## FeIrGa (P6̄2m)
HSE06 results
remark: doubtful: it includes the strain energy of another functional's geometry
formation enthalpy: -0.4 eV/atom